First-principles data

Formula	Space group	System	Method	Remark	Result
monoclinic Mg5ZnO6	Cm, #8	neutral Mg vacancy (V_Mg) (site 5 of 5), 36-atom simulation cell	LDA	-	net spin magnetisation per cell 0.000 μB; largest single-site spin moment (m_max) 0.000 μB
cubic PaN	Fm-3m, #225	Ta-on-Pa substitution (Ta_Pa), 1 out of 27	PET-MAD-S 1.6 (machine-learned potential)	-	ΔE_sub 2.66 eV
monoclinic RhPd2	C2/m, #12	(100) surface plane, t_film = 6.7 Å	PBE	-	DOS within ~0.2 eV of EF 2.793 states/eV per atom
orthorhombic ordered Si1.5Ge0.5C	Imm2, #44	-	PET-OMAD-S (machine-learned potential)	-	frequency of the lowest Γ-point optical mode (negative values denote imaginary frequencies) 184.2 cm^-1
orthorhombic PtPd2Ni3Si3	Amm2, #38	neutral Ni vacancy (V_Ni) (site 1 of 2), supercell size: 36 atoms, reference: pure elements	PBEsol	-	defect formation energy 1.37 eV
rhombohedral Li2RhPtGa4	R-3m, #166	(10-10) surface plane, t_film = 6.3 Å	AM05	doubtful: it includes the strain energy of another functional's geometry	surface energy per unit area 1.33 J m-2
triclinic In4Al2As3Sb3	P1, #1	neutral Sb vacancy (V_Sb) (next to 4 In), 24-atom simulation cell	r2SCAN	-	calculated HOMO-LUMO gap 0.000 eV
A15 Mo3Ga	Pm-3n	Si substituting for Ga, 1 in 8	PBE	-	DOS within ~0.4 eV of EF 0.469 states/eV per atom
B20 MnSi	-	(001) surface plane, t_film = 11.2 Å	r2SCAN	doubtful: it includes the strain energy of another functional's geometry	surface energy per unit area 1.85 J m-2
trigonal Si2CGe	P3m1, #156	(11-20) surface plane, t_film = 6.8 Å	PET-OMAD-S (machine-learned potential)	-	surface energy per unit area 0.56 J m-2
Pb5Ge3Se8	-	sheet	vdW-DF-cx	doubtful	E_vac − E_VBM 4.24 eV
hexagonal NiFe	P-6m2, #187	(11-20) surface plane, t_film = 7.4 Å	PBEsol	-	magnetic moment per atom 1.66 μ_B/atom
rocksalt CsCl	-	(001) surface plane, t_film = 6.9 Å	PBE	doubtful: it includes the strain energy of another functional's geometry	surface energy per unit area 0.07 J m-2
monoclinic ordered Sb2Se0.5Te2.5	Cm, #8	2D sheet, layer count 1	PBE+D3(BJ)	-	electron effective mass 0.11 m₀
orthorhombic AuPb4	Ccce, #68	-	PBE	-	volume per atom 30.5 Å^3/atom
α-GeTe	-	(11-20) surface plane, t_film = 4.2 Å	r2SCAN	doubtful: it includes the strain energy of another functional's geometry	surface energy per unit area 0.22 J m-2
rhombohedral Mo3Ru3Co	R3m, #160	(11-20) surface plane, t_film = 4.0 Å	PBEsol	-	mean nearest-neighbour distance 2.433 angstrom; height difference between the highest and lowest nuclei in the film 2.446 angstrom; shortest nearest-neighbor distance 2.149 angstrom
hexagonal MoN	P63/mmc, #194	-	PBEsol	-	cell parameter a 2.832 angstrom; lattice constant c 11.30 angstrom
rocksalt PbS	-	(110) surface plane, t_film = 12.5 Å	r2SCAN	doubtful: it includes the strain energy of another functional's geometry	surface energy per unit area 0.32 J m-2
monoclinic Si7CGe6	Cm, #8	Ga-on-Si substitution (Ga_Si) (site 3 of 7), with 7.14% gallium	LDA	-	DOS within ~0.4 eV of EF 0.134 states/eV per atom
trigonal PbSi5C6	P3m1, #156	neutral C vacancy (V_C) (site 3 of 6), 36-atom simulation cell	PBE	doubtful	net spin magnetisation per cell 0.145 μB; largest single-site spin moment (m_max) 0.013 μB
hexagonal ordered Hf0.5Zr0.5	P-6m2, #187	-3% biaxial strain in the (0001) plane	PBEsol	-	DOS within ~0.4 eV of EF 1.133 states/eV per atom
monoclinic LaScNb2O8	Cm, #8	-	PBEsol	-	volume per atom 13.2 Å^3/atom
orthorhombic Ti2ZnSn	Pmmm, #47	-	PW91	-	DOS within ~0.2 eV of EF 0.760 states/eV per atom
triclinic SbAsTa2O8	P1, #1	-	LDA	-	electron effective mass 1.54 m₀
trigonal ordered Cd0.75Hg0.25Se	P3m1, #156	Al-on-Cd substitution (Al_Cd) (site 1 of 3), 1 out of 12	PBEsol	-	ΔE_sub 0.00 eV
tetragonal HfSiSe	P4/nmm, #129	(100) surface plane, t_film = 9.0 Å	r2SCAN	-	surface energy per unit area 1.71 J m-2
B1 NaCl	-	neutral O at an interstitial site (O_i), 32-atom cell, Cl-rich growth conditions	SevenNet-l3i5+D3(BJ) (machine-learned potential)	-	defect formation energy 1.21 eV
W3Se5S	-	sheet	HSE06	-	calculated widest gap in the density of states around EF 2.288 eV; calculated HOMO-LUMO gap 2.288 eV
trigonal Ca2PbF6	P-3m1, #164	-	SevenNet-0 (machine-learned potential)	-	elastic stiffness coefficient c44 37.81 GPa
rhombohedral Sn3S2Se4	R3, #146	2D sheet, 2-layer	r2SCAN+D3(BJ)	-	mean nearest-neighbour distance 2.638 angstrom; distance between the outermost atomic planes 9.351 angstrom; mean interlayer distance 6.166 angstrom
MgSi	P-1	(010) surface, 11.5 Å film	PBEsol	-	work function 3.26 eV